W4S7Se in P3m1 (+2.4% uniaxial strain along [1-100]) was studied in GFN1-xTB (tight binding), where its calculated band gap equals 1.00 eV.